Computed values

Compound  Space group  Case  Method  Minimum Br–Br separation [angstrom]
Mo6S7Br  P1  pair arrangement: intermediate  r2SCAN  4.131
V4O9Br  Cm  close pair  PBEsol  3.968